InGaZnO4 (amorphous), O atom (bonded to 1 Ga and 3 Zn; 2.37 Å from the defect) at interstitial H (charge -1; as a hydroxyl; nearest metals Zn at 2.1 Å, Ga at 2.4 Å, In at 2.5 Å, Zn at 2.6 Å and Zn at 2.7 Å) by LAK on r2SCAN geometries (remark: such values missed their lab check; a learned potential made the glass; metals trap two of the electrons, and in HSE06 such forms are almost never as stable as charge +1; includes a lasting rearrangement of the glass; the sign means little, as η is near 1) → nuclear quadrupole coupling constant C_Q of ¹⁷O -1.38 MHz
gaseous GeHFCl2, name: dichlorofluorogermane by PBE0-D3(BJ)//ωB97X-D3(BJ) → vertical ionization energy 11.83 eV